CaC₄O₄ [I4₁/amd, #141], (110) surface plane, 9.7 Å thick film | PBEsol+D3(BJ) (remark: doubtful: it includes the strain energy of another functional's geometry) | surface energy 0.6 J/m²
La₈Ag₂Al [C2/m, #12], (110) surface plane, 9.8 Å thick film | PBEsol | surface energy 1.0 J/m²
CsPo [P63/mmc], (11-20) surface, 6.2 Å film | HSE06 (remark: doubtful: it includes the strain energy of another functional's geometry) | surface energy 0.2 J/m²
Y₂ZnIn [Fm3̄m, #225], (110) surface plane, 7.7 Å thick film | TM (remark: doubtful: it includes the strain energy of another functional's geometry) | surface energy 1.2 J/m²
CdHgS₂ [I4̄2d, #122], (110) surface plane, 6.2 Å thick film | HISS (remark: doubtful: it includes the strain energy of another functional's geometry) | surface energy 0.4 J/m²
Na3VBr6 [C2], (100) surface, 13.4 Å film | r2SCAN+D3(BJ) (remark: doubtful: it includes the strain energy of another functional's geometry) | surface energy 0.3 J/m²
HfZr2NbN4 [R-3m], (11-20) surface, 8.0 Å film | r2SCAN+SOC (remark: doubtful: it includes the strain energy of another functional's geometry) | surface energy 2.7 J/m²
KBaSb [P63/mmc], (11-20) surface, 8.9 Å film | MS2 (remark: doubtful: it includes the strain energy of another functional's geometry) | surface energy 0.5 J/m²
LaZrSi [P4/nmm, #129], (100) surface plane, 10.6 Å thick film | r2SCAN | surface energy 1.3 J/m²
CaPtAl [P4/nmm, #129], (100) surface plane, 6.3 Å thick film | PBEsol | surface energy 1.1 J/m²
YSc₂N₃ [P2₁/m, #11], (100) surface plane, 11.3 Å thick film | LDA (remark: doubtful: it includes the strain energy of another functional's geometry) | surface energy 3.0 J/m²
Fe₇Ni₃ [C2/m, #12], (100) surface plane, 6.3 Å thick film | r2SCAN (remark: doubtful: it includes the strain energy of another functional's geometry) | surface energy 2.4 J/m²